First-principles data

- Mo diffusion along the coincidence interface of Ru(0001) with Ta-terminated WC-type TaN(0001), 16:13 coincidence cell, rotation angle 13.9°, TaN strained by 2.2% and 2.2%: DFT-PBEsol (remark: the same calculation in r2SCAN missed its lab check; an idealized interface; metastable, as the host can rebuild around the defect) migration barrier of the Mo_Ru–V_Ru complex in the [2-1-10] direction 2.86 eV, migration barrier of the Mo_Ru–V_Ru complex in the [01-10] direction 2.86 eV
- Mo diffusion along the coincidence interface of Ru(0001) with Si-terminated 3C-SiC(111), 4:3 coincidence cell, rotation angle 30°, SiC strained by 1.4% and 1.4%: RPBE (remark: the same calculation in r2SCAN missed its lab check; an idealized interface) migration barrier of the Mo_Ru–V_Ru complex in the [2-1-10] direction 2.24 eV, migration barrier of the Mo_Ru–V_Ru complex in the [01-10] direction 2.24 eV